Calculated properties

MACE-MPA-0 (machine-learned potential) run on Mn5Fe3N2 in I4/mmm finished: enthalpy of formation = -0.15 eV/atom
r²SCAN+D3(BJ) run on monoclinic CuYS2 in P2/m finished: enthalpy of formation = -1.67 eV/atom
vdW-DF-cx run on Hf2TiC3 in I4/mmm (remark: doubtful: it includes the strain energy of another functional's geometry) finished: enthalpy of formation = -1.01 eV/atom
DFT-PBEsol run on rhombohedral AgSiSb in R3m finished: enthalpy of formation = 0.31 eV/atom
r²SCAN+rVV10 run on trigonal Sn2S2SeTe in P3m1 finished: enthalpy of formation = -0.39 eV/atom
PET-OMat-S (machine-learned potential) run on tetragonal Zn2SSe in I-42d finished: enthalpy of formation = -0.76 eV/atom
DFT (r2SCAN) run on trigonal CuGeBi in P3m1 finished: enthalpy of formation = 0.25 eV/atom
hybrid DFT (HSE06) run on tetragonal Ga2NiRhBa in I-4m2 finished: enthalpy of formation = -0.55 eV/atom
hybrid DFT (HSE06) run on B4PBiSb2 in R3m finished: enthalpy of formation = 0.37 eV/atom
PET-OMat-S (machine-learned potential) run on tetragonal NiCoIr10 in I4/mmm finished: enthalpy of formation = 0.02 eV/atom
DFT (r2SCAN) run on infinite-layer CuSrO2 in P4/mmm finished: enthalpy of formation = -1.93 eV/atom
hybrid DFT (HSE06) run on cubic Zn2FeMn in Fm-3m finished: enthalpy of formation = 0.01 eV/atom